First-principles data

fenaksite (KNaFeSi$_4$O$_{10}$) was studied in r2SCAN+U, where its elastic constant C$_{24}$ equals -10.2 GPa, its elastic constant C$_{25}$ equals -7.6 GPa, its elastic constant C$_{26}$ equals -4.7 GPa, its elastic constant C$_{34}$ equals 1.1 GPa, its elastic constant C$_{35}$ equals -17.7 GPa and its elastic constant C$_{36}$ equals -6.6 GPa. ScCuGa (space group C2/m) was studied in DFT (r2SCAN), where its elastic constant C$_{44}$ equals 52.3 GPa, its elastic constant C$_{55}$ equals 64.3 GPa, its elastic constant C$_{66}$ equals 71.6 GPa, its elastic constant C$_{15}$ equals 2.9 GPa, its elastic constant C$_{25}$ equals 15.7 GPa and its elastic constant C$_{35}$ equals 6.6 GPa. Bi$_2$MoSbO$_8$ (space group Cmmm) was studied in r2SCAN+U, where its elastic constant C$_{44}$ equals 26.5 GPa, its elastic constant C$_{55}$ equals 113 GPa and its elastic constant C$_{66}$ equals 17.8 GPa. Within DFT (r2SCAN), Ca5YZn6 (space group Cmmm) is found to have an elastic constant C$_{11}$ of 84.8 GPa, an elastic constant C$_{12}$ of 10.3 GPa, an elastic constant C$_{13}$ of 27.8 GPa, an elastic constant C$_{22}$ of 82.0 GPa, an elastic constant C$_{23}$ of 27.4 GPa and an elastic constant C$_{33}$ of 67.8 GPa. Within DFT (r2SCAN), Ba$_2$PtAl$_2$ (space group R$\bar{3}$m) (remark: elastically unstable) is found to have an elastic constant C$_{11}$ of 94.9 GPa, an elastic constant C$_{12}$ of 33.4 GPa, an elastic constant C$_{13}$ of 3.0 GPa, an elastic constant C$_{33}$ of 33.3 GPa, an elastic constant C$_{44}$ of -6.1 GPa and an elastic constant C$_{14}$ of -2.8 GPa. YNiIr$_2$Si$_2$ (space group Imma) was studied in DFT (r2SCAN), where its elastic constant C$_{44}$ equals 111 GPa, its elastic constant C$_{55}$ equals 91.1 GPa and its elastic constant C$_{66}$ equals 78.8 GPa. Zr3Pt2 (space group P4/mbm) was studied in DFT (r2SCAN) (remark: elastically unstable), where its elastic constant C$_{11}$ equals 156 GPa, its elastic constant C$_{12}$ equals 208 GPa, its elastic constant C$_{13}$ equals 131 GPa, its elastic constant C$_{33}$ equals 202 GPa, its elastic constant C$_{44}$ equals 57.9 GPa and its elastic constant C$_{66}$ equals 54.3 GPa. C$_{26}$H$_6$F$_{10}$N$_2$ (space group P$\bar{1}$) was studied in r2SCAN+rVV10, where its elastic constant C$_{44}$ equals 10.9 GPa, its elastic constant C$_{55}$ equals 9.2 GPa, its elastic constant C$_{66}$ equals 6.0 GPa, its elastic constant C$_{14}$ equals 1.2 GPa, its elastic constant C$_{15}$ equals 4.1 GPa and its elastic constant C$_{16}$ equals -3.4 GPa. Within DFT (r2SCAN), Li$_2$HfS$_3$ (space group C2/m) is found to have an elastic constant C$_{11}$ of 117 GPa, an elastic constant C$_{12}$ of 30.2 GPa, an elastic constant C$_{13}$ of 20.1 GPa, an elastic constant C$_{22}$ of 119 GPa, an elastic constant C$_{23}$ of 19.8 GPa and an elastic constant C$_{33}$ of 93.4 GPa. Within DFT (r2SCAN), Zr3PS3 (space group I4132) is found to have an elastic constant C$_{11}$ of 210 GPa, an elastic constant C$_{12}$ of 23.3 GPa and an elastic constant C$_{44}$ of 44.4 GPa. YAg$_2$Zn$_3$ (space group P6/mmm) was studied in DFT (r2SCAN), where its elastic constant C$_{11}$ equals 151 GPa, its elastic constant C$_{12}$ equals 66.0 GPa, its elastic constant C$_{13}$ equals 59.8 GPa, its elastic constant C$_{33}$ equals 184 GPa and its elastic constant C$_{44}$ equals 37.0 GPa. Within r2SCAN+U, Zn$_2$Cr$_2$O$_7$ (space group C2/c) is found to have an elastic constant C$_{44}$ of 45.9 GPa, an elastic constant C$_{55}$ of 37.0 GPa, an elastic constant C$_{66}$ of 26.7 GPa, an elastic constant C$_{15}$ of 11.3 GPa, an elastic constant C$_{25}$ of 11.0 GPa and an elastic constant C$_{35}$ of 21.0 GPa. La$_2$Ru$_3$ (space group Cmce) was studied in DFT (r2SCAN), where its elastic constant C$_{44}$ equals 24.1 GPa, its elastic constant C$_{55}$ equals 37.1 GPa and its elastic constant C$_{66}$ equals 19.0 GPa. Within r2SCAN+rVV10, Y$_5$Sb$_3$ (space group P6$_3$/mcm) is found to have an elastic constant C$_{11}$ of 141 GPa, an elastic constant C$_{12}$ of 56.0 GPa, an elastic constant C$_{13}$ of 32.9 GPa, an elastic constant C$_{33}$ of 125 GPa and an elastic constant C$_{44}$ of 39.3 GPa. VRhIr$_6$ (space group P4/mmm) was studied in DFT (r2SCAN), where its elastic constant C$_{11}$ equals 565 GPa, its elastic constant C$_{12}$ equals 247 GPa, its elastic constant C$_{13}$ equals 237 GPa, its elastic constant C$_{33}$ equals 577 GPa, its elastic constant C$_{44}$ equals 256 GPa and its elastic constant C$_{66}$ equals 267 GPa. Within DFT (r2SCAN), AgCuP$_2$O$_6$ (space group C2/c) (remark: elastically unstable) is found to have an elastic constant C$_{44}$ of 0.4 GPa, an elastic constant C$_{55}$ of 31.3 GPa, an elastic constant C$_{66}$ of 8.0 GPa, an elastic constant C$_{15}$ of 23.8 GPa, an elastic constant C$_{25}$ of 9.3 GPa and an elastic constant C$_{35}$ of 31.3 GPa. Within r2SCAN+rVV10, C4H12N2O13Sr2 (space group P-1) is found to have an elastic constant C$_{11}$ of 25.5 GPa, an elastic constant C$_{12}$ of 17.1 GPa, an elastic constant C$_{13}$ of 17.5 GPa, an elastic constant C$_{22}$ of 42.1 GPa, an elastic constant C$_{23}$ of 14.8 GPa and an elastic constant C$_{33}$ of 43.9 GPa. BiTeSe (space group C2/m) was studied in r2SCAN+rVV10 (remark: elastically unstable), where its elastic constant C$_{44}$ equals -2.8 GPa, its elastic constant C$_{55}$ equals 6.1 GPa, its elastic constant C$_{66}$ equals 2.0 GPa, its elastic constant C$_{15}$ equals 5.9 GPa, its elastic constant C$_{25}$ equals 3.5 GPa and its elastic constant C$_{35}$ equals -9.0 GPa. TlSrPS4 (space group Pnma) was studied in r2SCAN+rVV10, where its elastic constant C$_{11}$ equals 32.7 GPa, its elastic constant C$_{12}$ equals 15.7 GPa, its elastic constant C$_{13}$ equals 28.5 GPa, its elastic constant C$_{22}$ equals 65.4 GPa, its elastic constant C$_{23}$ equals 15.3 GPa and its elastic constant C$_{33}$ equals 41.1 GPa. Within r2SCAN+rVV10, C$_{16}$H$_{14}$FeN$_6$S$_4$ (space group P$\bar{1}$) is found to have an elastic constant C$_{11}$ of 35.1 GPa, an elastic constant C$_{12}$ of 13.7 GPa, an elastic constant C$_{13}$ of 15.8 GPa, an elastic constant C$_{22}$ of 33.7 GPa, an elastic constant C$_{23}$ of 14.7 GPa and an elastic constant C$_{33}$ of 22.0 GPa. Mg$_5$Pd$_4$Ag (space group P4/mmm) was studied in DFT (r2SCAN), where its elastic constant C$_{11}$ equals 104 GPa, its elastic constant C$_{12}$ equals 93.9 GPa, its elastic constant C$_{13}$ equals 83.7 GPa, its elastic constant C$_{33}$ equals 114 GPa, its elastic constant C$_{44}$ equals 60.7 GPa and its elastic constant C$_{66}$ equals 52.4 GPa. Within DFT (r2SCAN), CaAgP (space group P2$_1$/m) is found to have an elastic constant C$_{46}$ of 0.7 GPa. LaAu3Zn2 (space group Cmcm) was studied in DFT (r2SCAN), where its elastic constant C$_{44}$ equals 23.2 GPa, its elastic constant C$_{55}$ equals 23.7 GPa and its elastic constant C$_{66}$ equals 5.1 GPa. Y$_6$PdBr$_{10}$ (space group P$\bar{1}$) was studied in r2SCAN+rVV10, where its elastic constant C$_{45}$ equals 2.8 GPa, its elastic constant C$_{46}$ equals -1.7 GPa and its elastic constant C$_{56}$ equals -0.5 GPa. Within DFT (r2SCAN), TiZnAl$_2$ (space group P4/mmm) is found to have an elastic constant C$_{11}$ of 231 GPa, an elastic constant C$_{12}$ of 65.8 GPa, an elastic constant C$_{13}$ of 57.9 GPa, an elastic constant C$_{33}$ of 226 GPa, an elastic constant C$_{44}$ of 90.3 GPa and an elastic constant C$_{66}$ of 101 GPa. C$_{24}$H$_{26}$Cd$_2$N$_4$O$_{10}$ (space group P$\bar{1}$) was studied in r2SCAN+rVV10, where its elastic constant C$_{44}$ equals 5.6 GPa, its elastic constant C$_{55}$ equals 11.7 GPa, its elastic constant C$_{66}$ equals 16.7 GPa, its elastic constant C$_{14}$ equals 0.6 GPa, its elastic constant C$_{15}$ equals -15.4 GPa and its elastic constant C$_{16}$ equals 2.2 GPa. MgMn$_5$Ti(PO$_4$)$_6$ (space group P1) was studied in r2SCAN+U, where its elastic constant C$_{24}$ equals 0.7 GPa, its elastic constant C$_{25}$ equals 0.2 GPa, its elastic constant C$_{26}$ equals 17.1 GPa, its elastic constant C$_{34}$ equals -3.5 GPa, its elastic constant C$_{35}$ equals 12.3 GPa and its elastic constant C$_{36}$ equals 4.7 GPa. Y$_2$Nb$_2$C$_3$ (space group C2/m) was studied in DFT (r2SCAN), where its elastic constant C$_{44}$ equals 112 GPa, its elastic constant C$_{55}$ equals 111 GPa, its elastic constant C$_{66}$ equals 112 GPa, its elastic constant C$_{15}$ equals 36.6 GPa, its elastic constant C$_{25}$ equals -5.0 GPa and its elastic constant C$_{35}$ equals 38.4 GPa. Within r2SCAN+rVV10, La$_5$PSe$_4$ (space group I4/mmm) is found to have an elastic constant C$_{11}$ of 127 GPa, an elastic constant C$_{12}$ of 79.6 GPa, an elastic constant C$_{13}$ of 23.1 GPa, an elastic constant C$_{33}$ of 182 GPa, an elastic constant C$_{44}$ of 22.0 GPa and an elastic constant C$_{66}$ of 83.5 GPa. TaPt6Ag (space group P4/mmm) was studied in DFT (r2SCAN), where its elastic constant C$_{11}$ equals 331 GPa, its elastic constant C$_{12}$ equals 197 GPa, its elastic constant C$_{13}$ equals 204 GPa, its elastic constant C$_{33}$ equals 319 GPa, its elastic constant C$_{44}$ equals 102 GPa and its elastic constant C$_{66}$ equals 98.8 GPa. Within DFT (r2SCAN), BaIn$_2$Ga (space group Amm2) (remark: elastically unstable) is found to have an elastic constant C$_{11}$ of 73.3 GPa, an elastic constant C$_{12}$ of 32.8 GPa, an elastic constant C$_{13}$ of 4.4 GPa, an elastic constant C$_{22}$ of 57.9 GPa, an elastic constant C$_{23}$ of 30.1 GPa and an elastic constant C$_{33}$ of 69.2 GPa. Within DFT (r2SCAN), Ta$_8$Nb$_2$Al (space group P$\bar{1}$) is found to have an elastic constant C$_{24}$ of 2.3 GPa, an elastic constant C$_{25}$ of -11.4 GPa, an elastic constant C$_{26}$ of -1.2 GPa, an elastic constant C$_{34}$ of -6.4 GPa, an elastic constant C$_{35}$ of 10.5 GPa and an elastic constant C$_{36}$ of 1.2 GPa.